A complex of a carbon-for-oxygen substitution and a titanium-for-zirconium substitution (C_O–Ti_Zr) in monoclinic zirconium(IV) oxide (charge +1, spin 1/2, on the O site with 3 Zr at a mean 2.09 Å, about C1 symmetry, nucleus: Ti with 1 C at 1.97 Å and 6 O at 1.98 to 2.28 Å, part of the defect, 1.97 Å from the atom with the most spin) was studied in PBEsol on HSE06 geometries (remark: not checked against measurements; this charge is never the stable one; the sign means little, as η is near 1), where its ⁴⁷Ti quadrupolar coupling constant equals 30.8 MHz. An osmium-for-titanium substitution (Os_Ti) in rutile titanium(IV) oxide [P4₂/mnm] (charge +3, spin 1/2, about D2h symmetry, nucleus: Ti with 6 O at 1.85 to 2.07 Å, 3.07 Å from the atom with the most spin, mean of 2 alike) was studied in DD-PBE0 on HSE06 geometries (remark: not checked against measurements; the sign means little, as η is near 1), where its ⁴⁷Ti quadrupolar coupling constant equals 11.5 MHz. A complex of a titanium-for-hafnium substitution and fluorine in an interstitial position (Ti_Hf–Fᵢ) in m-hafnium(IV) oxide (charge -2, spin 1/2, about C1 symmetry, nucleus: Ti with 7 O at 1.97 to 2.39 Å, part of the defect and with the most spin) was studied in DD-PBE0 on HSE06 geometries (remark: not checked against measurements), where its ⁴⁷Ti quadrupolar coupling constant equals 40.9 MHz. Sc on Hf's site next to Ti on Hf's site in HfZrO4 [Pc] (polar orthorhombic phase, Hf and Zr in alternate (001) planes, charge 0, spin 1/2, about C1 symmetry, nucleus: Ti with 7 O at 1.86 to 2.34 Å, part of the defect, 2.16 Å from the atom with the most spin) was studied in r²SCAN on HSE06 geometries (remark: not checked against measurements; a lower, rearranged state exists), where its ⁴⁷Ti quadrupolar coupling constant equals 33.2 MHz. Ti on Mg's site next to a vacancy of Mg in MgO [Fm-3m] (charge -1, spin 1/2, about Cs symmetry, nucleus: Ti with 6 O at 1.95 to 2.17 Å, part of the defect and with the most spin) was studied in HSE06 hybrid DFT (remark: not checked against measurements), where its ⁴⁷Ti quadrupolar coupling constant equals 36.5 MHz and its quadrupolar asymmetry parameter η_Q equals 0.23. Within HSE06 hybrid DFT, a complex of a scandium-for-silicon substitution and a titanium-for-silicon substitution (Sc_Si–Ti_Si) in 4H-carborundum (4H polytype, charge 0, spin 1/2, on the quasi-cubic site of Si and the quasi-cubic site of Si, about C1 symmetry, nucleus: Ti with 4 C at 1.93 to 2.02 Å, part of the defect, 5.13 Å from the atom with the most spin) (remark: not checked against measurements) is found to have a ⁴⁷Ti quadrupolar coupling constant of -17.5 MHz and a quadrupolar asymmetry parameter η_Q of 0.67. Within HSE06 hybrid DFT, a nickel-for-titanium substitution (Ni_Ti) in tetragonal strontium titanium trioxide (charge -2, spin 1, about C4h symmetry, nucleus: Ti with 6 O at 1.82 to 2.05 Å, 3.85 Å from the atom with the most spin, mean of 6 alike) (remark: not checked against measurements; some of the distortion may be the host's own) is found to have a ⁴⁷Ti quadrupolar coupling constant of -16.1 MHz and a quadrupolar asymmetry parameter η_Q of 0.02.